{"compound": "Ir4Ni", "space_group": "I4/m", "method": "PBEsol", "bulk elastic modulus [GPa]": 356}
{"compound": "TiRuAl2", "space_group": "No. 187", "method": "PBEsol", "bulk elastic modulus [GPa]": 147}
{"compound": "ScVF6", "space_group": "No. 225", "method": "PBEsol", "bulk elastic modulus [GPa]": 106}
{"compound": "Sn2ZnN", "space_group": "No. 12", "method": "PBEsol", "bulk elastic modulus [GPa]": 71}
{"compound": "CdHgZn4S4Se2", "space_group": "No. 8", "method": "SevenNet-l3i5 (machine-learned potential)", "bulk elastic modulus [GPa]": 58}
{"compound": "BaLa2Zn3", "space_group": "P4/mmm", "method": "PET-MAD-S 1.6 (machine-learned potential)", "bulk elastic modulus [GPa]": 37}
{"compound": "Ca2Cu2Ge2C", "space_group": "No. 12", "method": "PBEsol", "bulk elastic modulus [GPa]": 76}
{"compound": "ordered Sc0.25In0.5Al0.25N", "space_group": "No. 166", "method": "PBEsol", "bulk elastic modulus [GPa]": 204}
{"compound": "AgHg2GaSe2S2", "space_group": "No. 8", "method": "PET-MAD-S 1.6 (machine-learned potential)", "bulk elastic modulus [GPa]": 41}
{"compound": "KTlIn2Cl4", "space_group": "No. 10", "method": "SevenNet-0 (machine-learned potential)", "bulk elastic modulus [GPa]": 21}
{"compound": "VAu5", "space_group": "No. 123", "method": "PBEsol", "remark": "not the ground state; doubtful", "bulk elastic modulus [GPa]": 180}
{"compound": "Zr6Ti4MgAg", "space_group": "I4/mmm", "method": "PET-MAD-S 1.6 (machine-learned potential)", "remark": "doubtful: it relaxed to a cell whose proportions differ from the given one's by over 8%", "bulk elastic modulus [GPa]": 77}
{"compound": "Ca2CuZn3", "space_group": "R-3m", "method": "PBEsol", "bulk elastic modulus [GPa]": 59}
{"compound": "LaCuO2", "space_group": "No. 194", "experimental value": "LaCuO2 (delafossite, R-3m): bulk modulus 154 GPa (powder, 298 K, 3rd-order Birch-Murnaghan fit, high-pressure XRD)", "method": "AM05", "bulk elastic modulus [GPa]": 107}
{"compound": "ordered LaIn0.5Al0.5", "space_group": "No. 123", "method": "PBEsol", "bulk elastic modulus [GPa]": 54}
{"compound": "GaBr2I", "space_group": "No. 12", "method": "LDA", "bulk elastic modulus [GPa]": 11}